| Compound | Space group | Case | Method | Result |
|---|---|---|---|---|
| HfZrTiSe6 | P312 | - | BEEF-vdW | lowest zone-center optical phonon frequency (negative if imaginary) 52.81 cm^-1 |
| TaPd2In | P4/mmm | - | HSE06 | lowest zone-center optical phonon frequency (negative if imaginary) 98.58 cm^-1 |
| MgZnSe2 | Pmn2_1 | - | PET-OMat-S+D3(BJ) (machine-learned potential) | lowest zone-center optical phonon frequency (negative if imaginary) 44.50 cm^-1; isotropic average of the lattice thermal conductivity tensor at room temperature 4.593 W/m-K; mean phonon thermal conductivity κ_ph at room temperature, excluding phonon-isotope scattering 4.693 W/m-K |
| Ba2Cu | I4/mmm | using the Ba2Ag cell parameters | PBEsol | lowest zone-center optical phonon frequency (negative if imaginary) 46.91 cm^-1 |
| CaMgK2I6 | Pm | - | rVV10 | lowest zone-center optical phonon frequency (negative if imaginary) 26.06 cm^-1 |
| Pt3CuAl2 | P3m1 | - | PET-OMat-S (machine-learned potential) | lowest zone-center optical phonon frequency (negative if imaginary) 19.97 cm^-1 |
| RbNaS | P4/nmm | -0.5% uniaxial strain along [001] | PBEsol | lowest zone-center optical phonon frequency (negative if imaginary) 65.27 cm^-1; isotropic average of the lattice thermal conductivity tensor at room temperature 1.524 W/m-K; basal-plane (⊥ c) lattice thermal conductivity at room temperature 1.637 W/m-K; lattice thermal conductivity parallel to c (300 K) 1.296 W/m-K; mean phonon thermal conductivity κ_ph at room temperature, excluding phonon-isotope scattering 1.527 W/m-K |
| YCuZn4 | R3m | - | SevenNet-l3i5 (machine-learned potential) | lowest zone-center optical phonon frequency (negative if imaginary) 38.40 cm^-1 |
| HgCd2SSe2 | P3m1 | - | PBEsol+D3 | lowest zone-center optical phonon frequency (negative if imaginary) 17.65 cm^-1 |
| α-WP2 | - | +3% strain along the [100] axis, no transverse cell relaxation | PBEsol | lowest zone-center optical phonon frequency (negative if imaginary) 126.5 cm^-1 |
| HfV3N2 | Amm2 | using the HfZr3N2 cell parameters | SevenNet-l3i5 (machine-learned potential) | lowest zone-center optical phonon frequency (negative if imaginary) -200.3 cm^-1 |
| InAl2P2Sb | Cm | - | PET-OMAD-S (machine-learned potential) | lowest zone-center optical phonon frequency (negative if imaginary) 63.46 cm^-1; isotropic average of the lattice thermal conductivity tensor at room temperature 17.98 W/m-K; mean phonon thermal conductivity κ_ph at room temperature, excluding phonon-isotope scattering 18.09 W/m-K |
| MgPt2Ni | Cmmm | - | AM05 | lowest zone-center optical phonon frequency (negative if imaginary) 68.43 cm^-1 |
| HfTaGaC | P-3m1 | +1% biaxial strain in the (11-20) plane, other dimensions held | PBEsol | lowest zone-center optical phonon frequency (negative if imaginary) 55.68 cm^-1 |
| PtSBr2 | P2_1/m | - | rVV10 | lowest zone-center optical phonon frequency (negative if imaginary) 37.46 cm^-1 |
| HfZrCu | P4/mmm | - | PET-OMat-S (machine-learned potential) | lowest zone-center optical phonon frequency (negative if imaginary) 62.14 cm^-1 |